Computed values

DFT (r2SCAN) predicts that MgLuAlO4 (Imma) (-1% uniaxial strain along [010]) has a static permittivity of 11.8.
r²SCAN+rVV10 predicts that Sc₂InGaN₄ (R3m, No. 160) has a volume of 11.1 Å³/atom.